{"formula": "Zr3GaO", "sg": "Cmcm", "xc": "HSE", "calculated energy gap [eV]": 0.00}
{"formula": "PtAg5", "sg": "P4/mmm", "case": "(110) facet, 6.0 Å film", "xc": "r2SCAN+SOC", "calculated energy gap [eV]": 0.00}
{"formula": "Hg2SiS4", "sg": "I-42m", "xc": "HSE", "calculated energy gap [eV]": 2.11}
{"formula": "CoPd2Pt2Ni4", "sg": "Imm2", "xc": "HSE", "calculated energy gap [eV]": 0.00}
{"formula": "SrRh2Zn2", "sg": "I4/mmm", "case": "(100) facet, 8.5 Å film", "xc": "r²SCAN", "calculated energy gap [eV]": 0.00}
{"formula": "TiTaWAl", "sg": "P4mm", "case": "(110) facet, 4.6 Å film", "xc": "GGA-PBEsol", "calculated energy gap [eV]": 0.00}
{"formula": "AgCu4Al2", "case": "film with its surfaces parallel to the (100) planes, about 8 Å thick (on the ordered crystal's own axes), with Ni for the outermost Ag", "xc": "HISS", "calculated energy gap [eV]": 0.00}
{"formula": "InGaP2", "sg": "P4/mmm", "xc": "HSE", "calculated energy gap [eV]": 0.00, "experiment": "Ga0.5In0.5P (alloy, F-43m): band gap = 1.9 eV (298 K, direct, random alloy (disordered Ga/In))"}
{"formula": "HfNb2Sn", "sg": "P21/m", "case": "(010) facet, 5.4 Å film", "xc": "HSE12s", "calculated energy gap [eV]": 0.00}
{"formula": "ScPd4Au5", "sg": "P-1", "case": "(001) facet, 12.1 Å film", "xc": "r2SCAN+SOC", "calculated energy gap [eV]": 0.00}
{"formula": "CaCo2Si2N", "sg": "I4/mmm", "case": "(100) facet, 5.5 Å film", "xc": "HSE", "calculated energy gap [eV]": 0.00}
{"formula": "HfTiTaPd", "sg": "P4mm", "xc": "mBEEF", "calculated energy gap [eV]": 0.00}
{"formula": "Ta4Re2MoIr", "sg": "Pmmm", "xc": "LDA", "calculated energy gap [eV]": 0.00}
{"formula": "Rh2ZnGe", "sg": "Fm-3m", "case": "(110) facet, 10.6 Å film", "xc": "OFR2", "calculated energy gap [eV]": 0.00}
{"formula": "LiYS2", "sg": "I41/amd", "case": "(001) facet, 11.0 Å film", "xc": "r2SCAN+rVV10", "calculated energy gap [eV]": 2.14}
{"formula": "La3Co2Si2N3", "sg": "I4/mmm", "case": "(100) facet, 5.7 Å film", "xc": "HSE", "calculated energy gap [eV]": 0.00}